Simulation summary

1. MgPt7 [Fm-3m]: the Boltzmann equation for a metal (on r²SCAN's electron-phonon coupling, with PBEsol's spin-orbit correction) mean free path of electrons at 300 K in r2SCAN, with any correction for spin-orbit coupling 5.4 nm, phonon-limited resistivity at 300 K in r2SCAN, with any correction for spin-orbit coupling 16.64 μΩ cm, resistivity at 300 K of a square wire 8 nm wide in r2SCAN, with any correction for spin-orbit coupling 26.6 μΩ cm, Drude lifetime of the electrons at 300 K 9.1 fs, ratio of the highest to the lowest resistivity by direction in r2SCAN, with any correction for spin-orbit coupling 1.00, phonon-limited resistivity at 300 K along the best direction in r2SCAN, with any correction for spin-orbit coupling 16.64 μΩ cm
2. TiSc2N3 [I4/mmm, no. 139]: phonons alone in r²SCAN, at 300 K mean free path of electrons at 300 K in r2SCAN, with any correction for spin-orbit coupling 8.4 nm, phonon-limited resistivity at 300 K in r2SCAN, with any correction for spin-orbit coupling 18.55 μΩ cm
3. AlTaGe [Fdd2, no. 43]: the Boltzmann equation for a metal (on r²SCAN's electron-phonon coupling, with PBEsol's spin-orbit correction) mean free path of electrons at 300 K in r2SCAN, with any correction for spin-orbit coupling 10.4 nm, phonon-limited resistivity at 300 K 18.98 μΩ cm, resistivity at 300 K of a square wire 8 nm wide in r2SCAN, with any correction for spin-orbit coupling 37.0 μΩ cm, Drude lifetime of the electrons at 300 K in r2SCAN, with any correction for spin-orbit coupling 13.5 fs, ratio of the highest to the lowest resistivity by direction in r2SCAN, with any correction for spin-orbit coupling 1.13, phonon-limited resistivity at 300 K along the best direction in r2SCAN, with any correction for spin-orbit coupling 18.04 μΩ cm
4. ZnZr3N [Cmcm, no. 63]: phonons alone in r²SCAN, at 300 K mean free path of electrons at 300 K in r2SCAN, with any correction for spin-orbit coupling 3.4 nm, phonon-limited resistivity at 300 K in r2SCAN, with any correction for spin-orbit coupling 57.22 μΩ cm
5. AlInAu [P4/nmm, no. 129]: the Boltzmann equation for a metal (on r²SCAN's electron-phonon coupling, with PBEsol's spin-orbit correction) mean free path of electrons at 300 K in r2SCAN, with any correction for spin-orbit coupling 16.4 nm, phonon-limited resistivity at 300 K 8.29 μΩ cm, resistivity at 300 K of a square wire 8 nm wide in r2SCAN, with any correction for spin-orbit coupling 22.5 μΩ cm, Drude lifetime of the electrons at 300 K in r2SCAN, with any correction for spin-orbit coupling 13.1 fs, ratio of the highest to the lowest resistivity by direction in r2SCAN, with any correction for spin-orbit coupling 1.28, phonon-limited resistivity at 300 K along the best direction in r2SCAN, with any correction for spin-orbit coupling 7.69 μΩ cm
6. Cu8As [I4/mmm, no. 139]: phonons alone in r²SCAN, at 300 K mean free path of electrons at 300 K in r2SCAN, with any correction for spin-orbit coupling 11.1 nm, phonon-limited resistivity at 300 K in r2SCAN, with any correction for spin-orbit coupling 9.66 μΩ cm
7. AlV4SiC2 [P-6m2, no. 187]: phonons alone in r²SCAN, at 300 K mean free path of electrons at 300 K in r2SCAN, with any correction for spin-orbit coupling 7.7 nm, phonon-limited resistivity at 300 K in r2SCAN, with any correction for spin-orbit coupling 19.33 μΩ cm
8. Sc3Sb2Se [Immm]: the Boltzmann equation for a metal (on r²SCAN's electron-phonon coupling, with PBEsol's spin-orbit correction) mean free path of electrons at 300 K in r2SCAN, with any correction for spin-orbit coupling 8.9 nm, phonon-limited resistivity at 300 K in r2SCAN, with any correction for spin-orbit coupling 24.61 μΩ cm, resistivity at 300 K of a square wire 8 nm wide in r2SCAN, with any correction for spin-orbit coupling 38.9 μΩ cm, Drude lifetime of the electrons at 300 K 14.5 fs, ratio of the highest to the lowest resistivity by direction in r2SCAN, with any correction for spin-orbit coupling 1.08, phonon-limited resistivity at 300 K along the best direction in r2SCAN, with any correction for spin-orbit coupling 23.60 μΩ cm
9. Ca2C [P4/mmm, no. 123]: phonons alone in r²SCAN, at 300 K mean free path of electrons at 300 K in r2SCAN, with any correction for spin-orbit coupling 8.6 nm, phonon-limited resistivity at 300 K in r2SCAN, with any correction for spin-orbit coupling 28.74 μΩ cm
10. YSr2O3 [Immm, no. 71]: phonons alone in r²SCAN, at 300 K mean free path of electrons at 300 K in r2SCAN, with any correction for spin-orbit coupling 7.0 nm, phonon-limited resistivity at 300 K 27.39 μΩ cm
11. Sc2SbTe [P63/mmc]: the Boltzmann equation for a metal (on r²SCAN's electron-phonon coupling, with PBEsol's spin-orbit correction) mean free path of electrons at 300 K in r2SCAN, with any correction for spin-orbit coupling 6.1 nm, phonon-limited resistivity at 300 K in r2SCAN, with any correction for spin-orbit coupling 34.37 μΩ cm, resistivity at 300 K of a square wire 8 nm wide in r2SCAN, with any correction for spin-orbit coupling 41.6 μΩ cm, Drude lifetime of the electrons at 300 K in r2SCAN, with any correction for spin-orbit coupling 14.1 fs, ratio of the highest to the lowest resistivity by direction 2.73, phonon-limited resistivity at 300 K along the best direction 27.11 μΩ cm
12. Cu2LaSi2 [I4/mmm, no. 139]: phonons alone in r²SCAN, at 300 K mean free path of electrons at 300 K in r2SCAN, with any correction for spin-orbit coupling 12.6 nm, phonon-limited resistivity at 300 K in r2SCAN, with any correction for spin-orbit coupling 12.92 μΩ cm